Simulation summary

crystal & symmetry & case & method & theoretical direct band gap [eV] \\
\hline
β-germanium nitride & No. 176 & (0001)-oriented surface, thickness t = 7.8 Å & HSE06@PBE & 1.769 \\
Bi2Sb2Se3S3 & Cm & sheet, 1 layer & PBE0@PBE & 2.090 \\